DFT results

Calculations on orthorhombic K4SiGeP4 (space group I222, no. 23) (-1% uniaxial strain along [001]) with r²SCAN yield an E_strain of 0.388 meV atom⁻¹ and a σ (uniaxial, tension positive) of -0.450 GPa.

With AM05, we obtain for Ni5AgSn2 (space group Amm2) a near-Fermi-level density of states (DOS, window half-width ≈ 0.2 eV) of 0.619 states/eV per atom.

With r2SCAN+rVV10, we obtain for orthorhombic Ga2O3 (space group Pbcn, no. 60) (+2% uniaxial strain along [001], other dimensions held) an E_strain of 4.465 meV atom⁻¹ and a σ (uniaxial, tension positive) of 7.414 GPa.

With HSE06, we obtain for tetragonal Ti2ZnSn (space group I4/mmm, no. 139) an atomic volume of 17.0 Å^3/atom.